First-principles data

| Compound | Space group | Functional | Remark | Formation energy [eV per atom] |
|---|---|---|---|---|
| ilmenite CdSnO3 | R-3, #148 | GGA-PBE | doubtful: it includes the strain energy of another functional's geometry | -1.35 |